Computed values

With PBEsol, we obtain for the band of the symmetric Si-Cl stretch of Cl bonded to Si (one mode per cell) at the reacting site after the step SiH2Cl2(g) → SiHCl2* + H* (at the two atoms of one dimer (bare Ge and bare Ge)) on clean Si(001)-(2×1) surface (2.4 nm² surface cell) (remark: not checked against measurements; the product may have lower forms) an infrared intensity I⊥ (per cell, field perpendicular to the surface plane) of 40 km/mol.

Calculations on the band of the bend of OH bonded to Si (mixed with the motion of the slab's own bonds; 10 modes per cell) on α-quartz SiO2(10-10) with 7.6 vicinal silanols per nm² (1.3 nm² surface cell) with PBEsol (remark: not checked against measurements) yield an infrared intensity I⊥ (per cell, field perpendicular to the surface plane) of 330 km/mol.